ZnPd5Al4 (P4/mmm) was studied in r²SCAN, where its phonon-induced electrical resistivity parallel to the basal plane at 300 K equals 8.677 μΩ·cm, its phonon-limited resistivity along the c axis at 300 K equals 9.346 μΩ·cm, its λ equals 0.423 and its mean free path le of conduction electrons at 300 K equals 12.58 nm.

RbSc2Cl7 (Cmmm, orthorhombic) (-1.5% biaxial strain in the (001) plane) was studied in HSE, where its computed electronic band gap equals 3.87 eV.

MgCdZn2Te4 (P-4m2) was studied in mTASK, where its direction-averaged hole mass mh (harmonic mean) equals 0.361 m_0.

TiAlO3 (R-3, rhombohedral) (on the lattice of TiRuO3) was studied in GGA-PBEsol, where its minimum optical phonon frequency ω_min at the Γ point (imaginary modes negative) equals 179.5 1/cm.

Within GGA-PBEsol, RbNaBr2 (P4/nmm) is found to have an electron band mass of 0.37 m_0.

WC-type osmium monoboride was studied in r²SCAN (remark: without LO-TO splitting), where its maximum zone-center phonon frequency (no LO-TO splitting) equals 585 1/cm.

Within r²SCAN, CdGeBr6 (R-3, rhombohedral) (remark: without LO-TO splitting) is found to have a maximum zone-center phonon frequency (no LO-TO splitting) of 195 1/cm.

Within DD-r2SCANH, TlGaSSe (C2/m, monoclinic) is found to have a computed smallest direct gap of 1.475 eV.

MgAu2Al (P6_3/mmc, hexagonal) was studied in HSE, where its computed electronic band gap equals 0.00 eV.

Ti2RuMoN2 (Imm2, orthorhombic) was studied in PET-OMAD-S (machine-learned potential), where its V/N equals 11.4 Å³/atom.

ZnB2SiO6 (R-3) was studied in HSE (remark: without LO-TO splitting), where its maximum zone-center phonon frequency (no LO-TO splitting) equals 1283 1/cm.

Within r2SCAN+D3(BJ), Ca3CdO4 (Pm-3m, cubic) is found to have a direction-averaged hole mass mh (harmonic mean) of 0.844 m_0 and an energy relative to the composition-weighted average of CaO and CdO in their Fm-3m forms of -9.694 meV atom⁻¹.